Computed values

LC-ωPBE-D3(BJ)/SMD//B3LYP-D4 gives Ge–H bond oxidation by peracetic acid (PAA) in water for the GeH(SiH3)F-H cluster model of SiGe (3 further explicit waters, etchant at 1 mol/L, multistep oxidation) (remark: this method missed its lab check; the change with temperature is unreliable; B3LYP-D4 and ωB97M-V disagree, so the saddle may be misplaced; ωB97M-V's barriers for Ge and SiGe are far above those from measured etch rates) a base-10 logarithm of the per-bond Eyring rate in s⁻¹ at 80 °C and an etchant concentration of 1 mol L⁻¹ of -11.1.
LC-ωPBE-D3(BJ)/SMD//B3LYP-D4 gives H3PO4-induced splitting of Si(OH)2F-OSi(OH)3 (SiO2 model cluster) at its Si–O bond under aqueous conditions (3 further explicit waters, etchant at 1 mol/L, associative path) (remark: this method missed its lab check; the change with temperature is unreliable) a base-10 logarithm of the per-bond Eyring rate in s⁻¹ at 80 °C and an etchant concentration of 1 mol L⁻¹ of 2.6 and a base-10 logarithm of the per-bond Eyring rate in s⁻¹ at 160 °C and an etchant concentration of 1 mol L⁻¹ of 2.2.
PBE0-D3(BJ)/SMD//B3LYP-D4 gives aqueous-phase rupture of the Si–O linkage by H2O in tin silicate modeled as the cluster Si(OH)3-OSn(OH)3 (3 further explicit waters, in pure water, associative path) (remark: this method missed its lab check; the change with temperature is unreliable; the metal has fewer neighbors than in many solids, so may react far more easily than its film; the metal may hold too few waters; forms with a further bridge, which can be much lower, were left out) a log₁₀(k_TST/s⁻¹) per bond (pure H₂O, 80 °C) of 2.8 and a log₁₀(k_TST/s⁻¹) per bond (pure H₂O, 160 °C) of 4.6.
LC-ωPBE-D3(BJ)/SMD//B3LYP-D4 predicts that HBr-induced splitting of Al(OH)2(H2O)-SbH2 (AlSb model cluster) at its Al–Sb bond under aqueous conditions (3 further explicit waters, etchant at 1 mol/L, its parts already together, a path on which the metal first binds the new group) (remark: this method missed its lab check; the change with temperature is unreliable; the metal has fewer neighbors than in many solids, so may react far more easily than its film; the metal may hold too few waters; ωB97M-V's barriers on metals are below measured ones) has a log10 of the Eyring rate constant per bond (s⁻¹) at 80 °C and 1 M preassociated etchant of 6.4.